Simulation summary

Calculations on a surface Al atom (bonded to 3 O, and to C of the adsorbate; 0.6 Å above the adsorbate-free surface's top heavy atom; one of 2 alike) beside reacted AlMe3 (split into CH3Al (on O) and 2 × CH3 (on Al)) on bare α-Al2O3(0001) (coverage 0.73 per nm²) with r2SCAN ΔSCF on r2SCAN+rVV10 geometries (remark: its lab check passed, but had no case like this; its calibration, in a metal, may not carry over; other products may be lower) yield a core-level Al 2p3/2 binding energy (from the vacuum level of the adsorbate-free surface, calibrated to one measured line) of 77.57 eV.

With r2SCAN ΔSCF on r2SCAN+rVV10 geometries, we obtain for a surface Al atom (bonded to 6 Ru and 3 Al, and to Ti of the adsorbate; 0.1 Å below the adsorbate-free surface's top heavy atom; one of 2 alike) beside reacted TiBr4 (split into Br3Ti (on Al and Ru) and Br (on Ru)) on clean RuAl(110) (surface concentration Γ = 1.00 nm⁻²) (remark: its lab check passed, but had no case like this; its calibration, in a metal, may not carry over; other products may be lower) a core-level Al 2p3/2 binding energy (from the Fermi level, calibrated to one measured line) of 71.86 eV.

With HSE06 ΔSCF on r2SCAN+rVV10 geometries, we obtain for a surface Al atom (bonded to 3 N, and to N of the adsorbate; level with the adsorbate-free surface's top heavy atom; one of 2 alike) beside intact adsorbed SiH(NMe2)3 on clean AlN(10-10) (surface concentration Γ = 1.08 nm⁻²) (remark: its lab check passed, but had no case like this; its calibration, in a metal, may not carry over; at best metastable, as a reacted form is lower) a core-level Al 2p3/2 binding energy (from the vacuum level of the adsorbate-free surface, calibrated to one measured line) of 77.88 eV.